Task: estimate the MACE-MPA-0 (machine-learned potential) result for La3Y3Zn3AlGa2 [Imm2].
Answer: isotropic aggregate VS 2.167 km s⁻¹ and θD^el 246.0 K

Q: What does HISS give for ZrCoNiSi2 [I-4m2] (+2% uniaxial strain along [001], other dimensions held)?
A: The electronic density of states near the Fermi level (within about 0.2 eV) is 0.225 states/eV per atom, the DOS spin polarization near EF is 14.70 %, the max. atomic spin moment ms is 1.649 μB, the E_strained − E_unstrained is 4.710 meV atom⁻¹ and the applied uniaxial stress (σ > 0 for tension) is 5.503 GPa.